formula, symmetry, system, functional, DOS near EF (about ±0.2 eV) [states/eV per atom]
zinc copper oxide Zn₃CuO, "Pm3̄m, #221", lattice parameters set to Ni₃CuO values, PBEsol+SOC, 0.230